Simulation summary

* Ir5Ta4Sb5 (I-4): r2SCAN + spin-orbit coupling (remark: The undoped crystal's own electrons and holes change the coefficient by 10 μV/K or more up to 10¹⁸ per cm³ at 900 K, and the second set's often at heavier doping and lower temperature too. Those values hang on the gap, and on giving electrons and holes the same relaxation time. HSE06 gives these bands a gap of 1.53 eV) ratio of a-axis electrical conductivity to relaxation time at 600 K without doping 0.00019 ×10¹⁸ per Ω m s, ratio of a-axis electrical conductivity to relaxation time at 900 K without doping 0.011 ×10¹⁸ per Ω m s, relaxation-time-normalized electrical conductivity of the undoped crystal parallel to the c axis at 600 K 0.00037 ×10¹⁸ per Ω m s, relaxation-time-normalized electrical conductivity of the undoped crystal parallel to the c axis at 900 K 0.023 ×10¹⁸ per Ω m s
* HgVO3 (P-1), at 300 K: r2SCAN+rVV10 median v_g of heat-carrying phonons along the κ_max direction 1.7 km/s, median relaxation time of heat-carrying phonons along the highest-κ direction 1.3 ps
* Mo2CrInO8 (P-3m1): HSE optical permittivity ε_opt 3.80, refractive index (RI) 1.95, n_max − n_min 0.131, optical reflectivity at photon energies below E_g 0.104, clamped-ion polarisability 23.1 Å³ per formula unit
* calcium peroxide (I4/mmm), conduction electrons: r2SCAN + spin-orbit coupling Seebeck coefficient at 300 K and a carrier concentration of 1e+18 cm⁻³ -648 μV/K, Seebeck coefficient at 300 K and a carrier concentration of 1e+19 cm⁻³ -451 μV/K, Seebeck coefficient at 300 K and a carrier concentration of 1e+20 cm⁻³ -260 μV/K, Seebeck coefficient at 300 K and a carrier concentration of 1e+21 cm⁻³ -114 μV/K
* SmCsS2 (R-3m): r2SCAN+rVV10 rms atomic displacement of cesium per Cartesian direction at 0 K 0.046 Å, rms atomic displacement of samarium per Cartesian direction at 0 K 0.036 Å, rms atomic displacement of sulfur per Cartesian direction at 0 K 0.053 Å
* trigonal Se (P3121), at 300 K: r2SCAN+rVV10 50% quantile of the κ_L-weighted phonon frequency distribution 40 1/cm, 90% quantile of the κ_L-weighted phonon frequency distribution 118 1/cm
* InLa5Se8 (I-4): r2SCAN+rVV10 and r2SCAN elastic constant C11 115 GPa, elastic constant C12 31.7 GPa, elastic constant C13 35.9 GPa, elastic constant C33 125 GPa, elastic constant C44 27.3 GPa, elastic constant C66 19.9 GPa
* Sr3Cu2Fe2O5Se2 (I4/mmm): r2SCAN and PBEsol+U frequency of the strongest IR mode 276 1/cm, highest infrared intensity among the vibrational modes 3558 km/mol, total intensity of the IR-active modes 10553 km/mol, largest ω_LO among the polar modes 757 1/cm